formula; space group; system; functional; remark; result
K3AlF6; Fm-3m; -1% biaxial strain in the (001) plane; hybrid DFT (HSE06); -; "theoretical direct band gap 8.649 eV; energy relative to the unstrained structure 1.681 meV per atom; mean biaxial stress (tension positive) -1.104 GPa"
LiCoC4O4; I-4m2; -; PET-OMat-S (machine-learned potential); without LO-TO splitting; ω_max(Γ) 1981 cm-1
trigonal HgZn₇S₆Se₂; P3m1; -; hybrid DFT (HSE06); -; "energy at which optical absorption first reaches 10 per micrometre 3.776 eV; reflectance at 589 nm 19.69 %; 589 nm refractive index 2.595; extinction coefficient k at 589 nm 0.033; 193 nm refractive index 3.107; extinction coefficient k at 193 nm 1.284"
FePt3; I4/mmm; -1.5% biaxial strain in the (001) plane; HSE12s; doubtful; "energy relative to the unstrained structure 6.355 meV per atom; mean biaxial stress (tension positive) -4.351 GPa"
monoclinic thallium pentasulfide; C2/m; -; OFR2; -; me* 0.30 m0
monoclinic TaPt₃Se₈; C2/m; -0.8% axial strain in the [001] direction; DFT (LDA); -; density of states within about 0.4 eV of the Fermi energy 0.303 states/eV per atom
tetragonal magnesium metastannate; P4mm; same cell size and shape as MgTiO₃; r2SCAN+D3(BJ); doubtful; orientationally averaged effective hole mass (harmonic average) 2.152 m0
Ag4Sb; C2/m; -; PET-MAD-S 1.6 (machine-learned potential); -; formation energy from the elements 0.0 eV atom⁻¹
rhombohedral Ga₄NAs₂P; R3m; pressure: 7.5 GPa; DFT (PBEsol); -; density of states within about 0.2 eV of the Fermi energy 0.066 states/eV per atom
monoclinic HfTi₂Si₃; C2; -; MS-PBEl; doubtful: it includes the strain energy of another functional's geometry; formation energy from the elements -0.7 eV atom⁻¹
tetragonal PtCu₅; P4/mmm; -; PET-OMAD-S (machine-learned potential); -; cell volume per atom 12 Å^3/atom
rhombohedral Nb₄W₂CoCu; R3̄m; -; SevenNet-0 (machine-learned potential); -; "C44 25.57 GPa; ν_VRH 0.435; vL (polycrystal) 4.688 km s⁻¹; transverse acoustic velocity vT in polycrystalline form 1.588 km s⁻¹; Debye temperature derived from elastic moduli 213.7 K"